Calculated properties

Rb2HgZr3O8 (space group R3m)
functional: DFT-r2SCAN
average electron effective mass: 0.59 mₑ

Sc5CoRu4 (space group P4/mmm)
functional: DFT-r2SCAN
site-projected magnetic moment of Co: 1.21 μ_B